SevenNet-0+D3(BJ) (machine-learned potential) predicts that GaAlAs2 (P3m1) (-2% biaxial strain in the (0001) plane) has an energy relative to the unstrained cell of 7.697 meV/atom and a mean in-plane stress, positive in tension of -2.728 GPa.

PET-OMat-S (machine-learned potential) gives the titanium niobium nitride TiNb2N3 (C2/m) ((001) biaxial strain, ε∥ = -3.6%, ε⊥ = 0) an energy relative to the unstrained cell of 56.45 meV/atom and a mean in-plane stress, positive in tension of -25.49 GPa.

MACE-MPA-0+D3(BJ) (machine-learned potential) gives the gallium aluminum oxide GaAlO3 (Cm) (uniaxial [010] strain of -1%) an energy relative to the unstrained cell of 0.936 meV/atom and a uniaxial stress, positive in tension of -2.983 GPa.

PET-OMAD-S (machine-learned potential) predicts that TiNbGe2Si2 (C2) (sheared by +2.25% between the [100] and [010] axes) has an energy relative to the unstrained cell of 2.273 meV/atom and a shear stress of 2.212 GPa.

EAM (force field) predicts that Co (Fm-3m) (under biaxial strain of -1.2% in the (001) plane) has an energy relative to the unstrained cell of 2.738 meV/atom and a mean in-plane stress, positive in tension of -3.332 GPa.

MACE-MPA-0 (machine-learned potential) gives MgCd2S2Se (P3m1) (under biaxial strain of -2.4% in the (11-20) plane) an energy relative to the unstrained cell of 6.772 meV/atom and a mean in-plane stress, positive in tension of -1.691 GPa.

SevenNet-0 (machine-learned potential) gives a freestanding sheet of titanium bromide TiBr2 (+2.4% uniaxial strain along the shortest lattice vector, other dimensions fixed) an energy relative to the unstrained cell of 2.704 meV/atom and a uniaxial stress, positive in tension of 0.938 N/m.

PET-OMat-S (machine-learned potential) predicts that hexagonal CdSe (+2% strain along the [0001] axis, no transverse cell relaxation) has an energy relative to the unstrained cell of 2.707 meV/atom and a uniaxial stress, positive in tension of 1.424 GPa.